The reaction O-H* + HfCl4 → O-HfCl3* + HCl at a full inhibitor layer of butanethiol (bound by BuSH + OH* → C4H9S* + H2O; 3.0 per nm²) on hydroxylated m-ZrO2(-111), bridging OH coverage 4.5 nm⁻² (supercell area of 1.33 nm²) was studied in HSE06-D3(BJ)//r2SCAN+rVV10 (remark: not checked against measurements; from a constrained structure, not a true saddle; the products lie above the transition state), where its E_TS relative to the separated reactants equals -1.84 eV and its inhibitor-induced shift in transition-state energy (inhibited minus uninhibited surface, each at its best site) equals 0.97 eV.

Within rev-vdW-DF2, the surface reaction CH3CH2I_ads → CH2CH2I_ads + H_ads on single-crystal Ni(111) (remark: this method missed its lab check; further bonds break past the saddle) is found to have an activation energy from the adsorbed reactant of 0.90 eV and an E_TS − E(gas-phase reactant) of -0.20 eV.

Hf(NEtMe)4 adsorbed on amorphous InGaZnO4 with 6.9 OH per nm² (coverage 0.43 per nm², reacted: HfC12H33N4 (with H from the surface, on Ga and O)) was studied in r2SCAN+rVV10 (remark: not checked against measurements; one small patch, and a learned potential made the glass; the surface is metastable, as it has a lower form; other products may be lower), where its ΔE_ads, reactive, from the gas phase (exothermic < 0) equals -3.67 eV.

Within r2SCAN+rVV10, the reaction O-H* + SiH2(NEt2)2 → O-SiH2(NEt2)* + HNEt2 (first ligand exchange) on hydroxylated monoclinic HfO2(-111), with 2.3 terminal OH and 2.3 bridging OH per nm² (1.31 nm² cell) (remark: not checked against measurements; the by-product is still bonded; the reference surface relaxed to a lower form) is found to have an energy of the adsorbed products relative to the separated reactants, before desorption of -1.30 eV and a desorption energy of the gas-phase product of 1.04 eV.